According to HISS, near-interface Ga dangling bond (N3 backbonds) + SH, SiO$_{2}$ on polar Al$_{0.25}$Ga$_{0.75}$N (Al$_{0.25}$Ga$_{0.75}$N side of interface 1 with SiO$_{2}$ (Al$_{0.25}$Ga$_{0.75}$N(0001), metal polarity), distance 0.6 Å) (remark: one site in one model; the site was built around H, so may be tight; a lower structure may be missing; the passivant also bonds to other atoms; a nearby site is lower; a lower state of another sort isn't counted; its depth differs with its charge; not checked against measurements) has a passivation reaction energy (negative if exothermic) exchanging atoms with orthorhombic S8 and H2 molecules (Fermi level at mid-gap of Al0.25Ga0.75N) of -0.25 eV and a passivation reaction energy (negative if exothermic) from H2S, releasing 1/2 H2 (Fermi level at mid-gap of Al0.25Ga0.75N) of 0.25 eV.

At the DFT-HSE06 level, a Si dangling bond (backed by two Si and one Ge, a centre of the Pb family) with added SH near the interface of SiO2 on Si0.75Ge0.25(001) strained to Si (0.9 Å into the Si0.75Ge0.25 from interface 1) (remark: one site in one model; the site was built around H, so may be tight; a lower structure may be missing; its depth differs with its charge; not checked against measurements) shows a passivation reaction energy (negative if exothermic) exchanging atoms with orthorhombic S8 and H2 molecules (Fermi level at mid-gap of Si0.75Ge0.25) of -1.52 eV and a passivation reaction energy (negative if exothermic) from H2S, releasing 1/2 H2 (Fermi level at mid-gap of Si0.75Ge0.25) of -1.10 eV.